We ran PBEsol on r2SCAN geometries on Rh migration by the vacancy mechanism in OsAl in Pm-3m (on Os's site, paired with a vacancy of Os, rich limits set by the pure elements or spontaneous vacancies, ignoring other compounds) (remark: the same calculation in r2SCAN missed its lab check; diffusion in real samples may be far faster) and found that its activation energy of diffusion with equilibrium vacancies (Os-rich) is 4.38 eV and its activation energy of diffusion with equilibrium vacancies (Al-rich) is 3.67 eV.
When a Si dangling bond back-bonded to three Si atoms near the Al₂O₃/Si(001) interface (0.5 Å into the Si from interface 2, the lower (001) face of Si against Al2O3, total charge +1, reaction: Si-H → bare Si + H in a nearby bond) is calculated with HSE06 + transition-state theory with a kT/h prefactor (remark: one path at one site in one model; this method missed its lab check), the log10 of the zero-point-corrected reverse rate per second (at 125 °C) is 4.9 and the log10 of the zero-point-corrected reverse rate per second (at 400 °C) is 8.4.
We ran HSE06 on r2SCAN geometries on an O atom (bonded to 1 Ga and 2 Zn; 3.44 Å from the defect) at an O vacancy with one H 3.1 Å away (charge -1; as H on metal; the missing O was bonded to 2 Ga and 1 Zn; the metals nearest to the vacant site are In at 1.8 Å, Zn at 2.1 Å, Ga at 2.7 Å, In at 3.0 Å and Ga at 3.1 Å) in a-In–Ga–Zn–O with cation ratio In:Ga:Zn = 1:1:2 (remark: such values missed their lab check; a learned potential made the glass; it may ionize in a larger cell; metals trap two of the electrons, and in HSE06 such forms are almost never as stable as charge +1) and found that its quadrupole coupling C_Q of ¹⁷O is 5.67 MHz.
We ran r2SCAN+rVV10 with HSE06 band edges on the Ptᵢ defect in As₂Se₃ (arsenic(III) selenide) in C2/m (dopant-favourable growth limit, μ_Pt − μ_Pt(elemental) = -1.27 eV) (remark: a lower state may be missing; not checked against measurements) and found that its formation energy with Fermi level at valence band top (charge -2) is 3.01 eV and its formation energy with Fermi level in mid gap is 1.85 eV.